Calculated properties

tetragonal SnIn2HgS6 [I4_1/amd], (0 0 1)-oriented surface
functional: r2SCAN
ionisation energy: 6.16 eV

Cs2Cu3O4 [R-3m], (0001) surface
functional: r²SCAN+U+rVV10
ionisation energy: 2.19 eV

monoclinic TaBiCaSrO6 [P2_1], (1 0 1)-oriented surface
functional: r2SCAN
ionisation energy: 4.30 eV

rhombohedral Sc3CoO6 [R-3], (21-34)-oriented surface, no spin
functional: r2SCAN
ionisation energy: 4.51 eV